Simulation summary

At the a mean-field microkinetic model on optB88-vdW//rev-vdW-DF2 (worse than guessing on published processes) level, thermally activated (plasma-free) ALD of MoSi2 on tetragonal MoSi2(112) with Si termination, half-cycles in the order Mo(C6H6)2, SiH3N(CH3)2 (doses: 10 Pa for 2 s then 100 Pa for 10 s, with 5 s purges) (remark: this model missed its lab check; the model has no sink for the precursor's carbon, so any that stays limits growth; saturation is unsure, as dense layers rebuild the surface; self-limited growth, with solid SiC favoured) shows a net Mo deposition per ALD cycle at 300 °C of 0.20 atoms/nm², a net Si deposition per ALD cycle at 300 °C of 0.39 atoms/nm², a net Mo deposition per ALD cycle at 400 °C of 2.5 atoms/nm² and a net Si deposition per ALD cycle at 400 °C of 4.9 atoms/nm².

At the a mean-field microkinetic model on r2SCAN+rVV10//rev-vdW-DF2 (worse than guessing on published processes) level, Mo growth on Mo(110) by thermal ALD, half-cycle A: Mo(C6H6)(CO)3, half-cycle B: N2H4 (doses: 10 Pa for 2 s then 100 Pa for 10 s, with 5 s purges) (remark: this model missed its lab check; the model has no sink for the precursor's carbon, so any that stays limits growth; saturation is unsure, as dense layers rebuild the surface; no growth of Mo, with solid C favoured; that may be false, as this functional puts deposition too far uphill; the precursor alone deposits more if its residues can form a compound) shows a net Mo deposition per ALD cycle at 300 °C of 0.00 atoms/nm².

At the a mean-field microkinetic model on r2SCAN+rVV10//rev-vdW-DF2 (worse than guessing on published processes) level, thermal atomic layer deposition of Mo3Si from Mo(C6H6)2, followed by Si2Cl6 and then H2, on the Si-terminated Mo3Si(110) surface (doses: 10 Pa for 2 s then 100 Pa for 10 s then 100 Pa for 10 s, with 5 s purges) (remark: this model missed its lab check; the model has no sink for the precursor's carbon, so any that stays limits growth; some by-products' volatility is assumed; self-limited growth, off the film's composition, with solid C favoured) shows a net Mo deposition per ALD cycle at 300 °C of 0.51 atoms/nm², a net Si deposition per ALD cycle at 300 °C of 1.0 atoms/nm², a net Mo deposition per ALD cycle at 400 °C of 1.4 atoms/nm² and a net Si deposition per ALD cycle at 400 °C of 2.8 atoms/nm².